With r²SCAN+rVV10, we obtain for YScC [P21/m] a ΔH$_{f}$ of -0.48 eV atom⁻¹.
With r²SCAN, we obtain for SrMg$_{2}$N$_{2}$ [P$\bar{3}$m1, #164] a ΔH$_{f}$ of -0.87 eV atom⁻¹.
Calculations on Y$_{2}$BiGaS$_{6}$ [P2$_{1}$/m, #11] with r²SCAN+rVV10 yield a ΔH$_{f}$ of -1.49 eV atom⁻¹.
With r²SCAN+U, we obtain for Mg$_{3}$NiO$_{4}$ [Pm$\bar{3}$m, #221] a ΔH$_{f}$ of -2.61 eV atom⁻¹.